We ran DFT-r2SCAN on Ni9In7Ga2 (P-62m) and found that its electrical resistivity of a square nanowire 8 nm wide at 300 K (r2SCAN) is 7.5 uOhm cm.
We ran DFT-PBEsol on W3Re2C2N (P-6m2) and found that its modulus of rigidity is 228 GPa and its E-modulus is 576 GPa.
We ran r2SCAN+rVV10 on YBiZrO5 (R3m) and found that its cell volume per atom is 13 Å³ per atom.
We ran DFT-r2SCAN on RbIrTaO6 (110) (Imm2) (remark: may be polar) and found that its specific surface energy is 0.9 J m-2.
We ran r2SCAN+D4 on Bi3S4 (R-3m) and found that its cell volume per atom is 26 Å³ per atom.
When B20 RhGe (P213) is calculated with DFT-r2SCAN, the compression modulus is 97 GPa.
When Mo2O3(PO4)2 (Fmm2) is calculated with DFT-r2SCAN, the magnetic moment is 0.0 Bohr magnetons per atom.
We ran DFT-r2SCAN on Cs2Hg15Cd2 (R-3m) and found that its magnetic moment is 0.0 Bohr magnetons per atom.